Compound & Space group & System & Theory & Result \\
\hline
MgScTiS$_4$ & #74 & neutral Sc on the Mg site (Sc$_{Mg}$), pure-element reservoirs, 28-atom supercell & MACE-MPA-0 (machine-learned potential) & formation energy -0.28 eV \\
V4PS8 & F-43m & - & HSE06 & density of states within about 0.4 eV of the Fermi level 0.186 states/eV per atom; spin polarisation near the Fermi level -43.58 %; largest spin moment on one atom 0.987 μB \\